Calculations on the tetragonal Sc$_{4}$RuAg$_{3}$(110) surface (P4/mmm) (6.9 Å thick layer) with HSE06 hybrid DFT (remark: doubtful: it includes the strain energy of another functional's geometry) yield a surface energy of 1.42 J/m2.

Calculations on cubic LiCu$_{3}$ZrSe$_{4}$ (P$\bar{4}$3m) with SevenNet-0 (machine-learned potential) yield a Poisson's ratio (Hill average) of 0.347, a longitudinal speed of sound in a polycrystal of 3.572 km/s, a transverse speed of sound in a polycrystal of 1.729 km/s and an elastic Debye temperature of 205.6 K.

Calculations on vanadium at the Ta position (site 4 of 4) in rhombohedral Ta$_{4}$MoS$_{10}$ (R3m) (x_V = 8.33%) with BEEF-vdW yield a largest spin moment on one atom of 1.277 μB.

With r2SCAN meta-GGA, we obtain for a neutral Ba monovacancy (V$_{\mathrm{Ba}}$) in tetragonal Ba$_{2}$GeTe$_{2}$F$_{2}$ (P$\bar{4}$m2) (28 atoms per supercell) a mean outward shift of the defect site's first shell of neighbours of 0.379 Å and a largest shift of a host atom of 0.597 Å.